{"formula": "MgPb3S3Se", "sg": "Amm2", "xc": "GGA-PBEsol", "computed energy gap [eV]": 0.18}
{"formula": "rhombohedral BaCo2P2O8", "sg": "R-3", "case": "neutral P_Co center, simulation box of 52 atoms", "xc": "GAM", "computed E_LUMO − E_HOMO [eV]": 0.000}
{"formula": "monoclinic CdZn3S2Se2", "sg": "Pm", "case": "neutral Zn_Cd center, relative to the pure elements, supercell of 32 atoms", "xc": "HSE", "E_f [eV]": -0.27}
{"formula": "rhombohedral Ti2Ru4PtAl3(11-20) slab", "sg": "R3m", "case": "8.5 Å thick layer", "xc": "HSE", "electronic DOS in a window of about ±0.2 eV centered on the Fermi energy [states/eV per atom]": 0.384}
{"formula": "rhombohedral HfTi2C2", "sg": "R-3m", "xc": "r²SCAN", "electronic DOS in a window of about ±0.2 eV centered on the Fermi energy [states/eV per atom]": 0.564}
{"formula": "Mg3Lu2ScN3O3", "sg": "C2/m", "xc": "SevenNet-l3i5 (machine-learned potential)", "GH [GPa]": 111.8, "Young's modulus E in the Hill approximation [GPa]": 273.3, "highest phonon frequency at q = 0 for the cell used in the calculation [cm^-1]": 618.0, "energy relative to the composition-weighted average of MgScNO and MgLuNO in their P4/mmm forms [meV atom⁻¹]": 3.871, "Poisson's ratio (Hill)": 0.223, "aggregate compressional wave velocity VP [km s⁻¹]": 6.854}
{"formula": "triclinic HfSnSSe3", "sg": "P1", "case": "Br_Se center (site 2 of 3), 1/18 substitution", "xc": "HSE06+D3(BJ)", "computed maximum gap around the Fermi energy [eV]": 0.755, "computed E_LUMO − E_HOMO [eV]": 0.000}
{"formula": "monoclinic Si5CGe4", "sg": "Cm", "xc": "DFT-LDA", "electronic DOS in a window of about ±0.2 eV centered on the Fermi energy [states/eV per atom]": 0.051}
{"formula": "tetragonal LaCePt8In2", "sg": "P-4m2", "xc": "r²SCAN", "electronic DOS in a window of about ±0.4 eV centered on the Fermi energy [states/eV per atom]": 0.958, "energy relative to the composition-weighted average of CePt4In and LaPt4In in their F-43m forms [meV atom⁻¹]": 2.778}
{"formula": "Mg3Y3IrCuZn", "sg": "P3", "case": "neutral O interstitial, 27-atom cell, from the pure elements", "xc": "MACE-MPA-0 (machine-learned potential)", "E_f [eV]": -4.47}
{"formula": "MgPt3", "sg": "Cmmm", "case": "Li substituting for Mg, 1 in 8", "xc": "r²SCAN+rVV10", "electronic DOS in a window of about ±0.4 eV centered on the Fermi energy [states/eV per atom]": 0.635}
{"formula": "rhombohedral RaRhF6", "sg": "R-3m", "xc": "r²SCAN", "net spin moment [Bohr magnetons per atom]": 0.12}
{"formula": "PbCl2", "sg": "Fm-3m", "case": "neutral Cl interstitial, 24-atom cell, Pb-rich", "xc": "MS0", "remark": "doubtful: it includes the strain energy of another functional's geometry", "E_f [eV]": 2.63}
{"formula": "monoclinic Hf4NO(1 1 0) slab", "sg": "P2_1/c", "case": "9.3 Å thick layer", "xc": "HSE", "remark": "doubtful: it includes the strain energy of another functional's geometry", "surface energy γ [J/m^2]": 2.35}
{"formula": "SrMgAu", "sg": "Pnma", "case": "(001) surface, 4.5 Å film", "xc": "r²SCAN", "surface energy γ [J/m^2]": 0.61}
{"formula": "Pt2BiTe3", "sg": "P-3m1", "case": "Sb substituting for Bi, 1 in 6", "xc": "HSE", "electronic DOS in a window of about ±0.4 eV centered on the Fermi energy [states/eV per atom]": 0.307}
{"formula": "Ca2PdNi3As4", "sg": "P-4m2", "case": "In substituting for Pd, 1 in 4", "xc": "r²SCAN+SOC", "electronic DOS in a window of about ±0.4 eV centered on the Fermi energy [states/eV per atom]": 0.449}
{"formula": "monoclinic Mn2Cr3WB8", "sg": "C2", "xc": "GGA-PBEsol", "enthalpy of formation [eV/atom]": -0.41}
{"formula": "tetragonal Al5NP4", "sg": "I-4", "case": "neutral v_P center, relative to the pure elements, supercell of 30 atoms", "xc": "PBEsol+D3(BJ)", "remark": "doubtful: it includes the strain energy of another functional's geometry", "E_f [eV]": 3.85}
{"formula": "hexagonal MgAlB4(11-20) slab", "sg": "P6/mmm", "case": "4.5 Å thick layer", "xc": "GGA-PBEsol", "electronic DOS in a window of about ±0.2 eV centered on the Fermi energy [states/eV per atom]": 0.291}
{"formula": "monoclinic In6PAs2Sb3", "sg": "Cm", "case": "neutral v_As center (site 2 of 2), simulation box of 24 atoms", "xc": "HSE", "computed E_LUMO − E_HOMO [eV]": 0.000}
{"formula": "hexagonal LiBaP(11-20) slab", "sg": "P-6m2", "case": "8.7 Å thick layer", "xc": "WC", "valence band maximum below the vacuum level [eV]": 2.09}
{"formula": "rhombohedral MnHgSe2(11-20) slab", "sg": "R-3m", "case": "8.4 Å thick layer", "xc": "r²SCAN", "electronic DOS in a window of about ±0.2 eV centered on the Fermi energy [states/eV per atom]": 0.248, "spin polarisation of the electronic states near the Fermi level [%]": 68.96, "largest local spin magnetic moment μ_spin [μ_B]": 3.654}
{"formula": "rhombohedral Sc4Pd2AuGa(10-10) slab", "sg": "R-3m", "case": "4.0 Å thick layer", "xc": "r²SCAN", "surface energy γ [J/m^2]": 1.43}
{"formula": "CaC4O4", "sg": "I41/amd", "xc": "PET-OMat-S (machine-learned potential)", "cell volume per atom [Å3/atom]": 13.9}
{"formula": "Mo2Se3Te", "sg": "P-1", "xc": "rVV10", "enthalpy of formation [eV/atom]": -0.42}
{"formula": "hexagonal Sr2Au2PAs", "sg": "P-6m2", "xc": "sX-LDA", "computed energy gap [eV]": 0.00}
{"formula": "HfZrTi2S8", "case": "Sn_Ti center in a sheet, 1/6 substitution", "xc": "r²SCAN", "valence band maximum below the vacuum level [eV]": 6.55}
{"formula": "tetragonal MgLa2Ge2", "sg": "P4/mbm", "case": "neutral Ge_Mg center, relative to the pure elements, supercell of 30 atoms", "xc": "r²SCAN+SOC", "remark": "doubtful: it includes the strain energy of another functional's geometry", "E_f [eV]": 0.47}
{"formula": "orthorhombic FeCoNi4", "sg": "Pmm2", "xc": "HSE", "computed energy gap [eV]": 0.00}
{"formula": "TaPtSe3Te", "sg": "Cm", "case": "sheet, 1 layer", "xc": "HSE06+D3(BJ)", "remark": "doubtful: it includes the strain energy of another functional's geometry", "enthalpy of formation [eV/atom]": -0.32}
{"formula": "ScAl2Si", "sg": "I-4m2", "case": "(100) surface, 9.7 Å film", "xc": "HISS", "computed energy gap [eV]": 0.00}